NiPd3Zn4 (I4/mmm) was studied in DFT-r2SCAN, where its volume equals 13.4 Å³ per atom.